Calculated properties

compound, method, interface energy [J m⁻²]
CaSi/InAs (110) contact, r²SCAN, -0.836
Ti/Si (110) contact, r²SCAN, -1.31
Gd/Si (100) contact, r²SCAN, -2.05
Ni/BeTe (001) contact, r²SCAN, 1.34
Y₃Si₅/CdSe (0001̄) contact, r²SCAN, -1.31
ZrC/Cd₂SeTe (110) contact, r²SCAN, 0.757
RhSi on Ga2AsSb(001), r²SCAN, 0.938
Sr₅Si₃/SiGe (100) contact, r²SCAN, -0.186
V on BAs(001), r²SCAN, 0.563
Pt2Ge on ZnS(001), r²SCAN, 1.11
Fe₃Ge/Ge (100) contact, r²SCAN, 1.97
Ti₃SiC₂/In₂AsP (110) contact, r²SCAN, -0.653
NiGa on GaAs(110), r²SCAN, 0.986
HfSi₂/InGaAs₂ (001) contact, r²SCAN, 0.158
Gd/InAs (110) contact, r²SCAN, -3.72
NiGe on Si(110), r²SCAN, 0.650